{"compound": "CdHg2TeSe2", "space_group": "Cmc21", "method": "r2SCAN+rVV10", "density [g/cm3]": 7.20, "energy relative to competing phases [meV/atom]": 43, "E_coh [eV per atom]": 2.12, "total density of states (TDOS) at EF [per eV per atom]": 0.00}
{"compound": "η-Hf3N2", "space_group": "R-3m", "method": "r2SCAN", "density [g/cm3]": 13.50, "E_coh [eV per atom]": 7.34, "total density of states (TDOS) at EF [per eV per atom]": 0.251}
{"compound": "Nb2S", "space_group": "P63/mmc", "method": "r2SCAN+D4", "density [g/cm3]": 7.19, "energy relative to competing phases [meV/atom]": 150, "total density of states (TDOS) at EF [per eV per atom]": 0.68}
{"compound": "PbVNi2", "space_group": "I4/mmm", "method": "r2SCAN", "density [g/cm3]": 9.21, "energy relative to competing phases [meV/atom]": 160, "E_coh [eV per atom]": 4.21, "total density of states (TDOS) at EF [per eV per atom]": 0.44}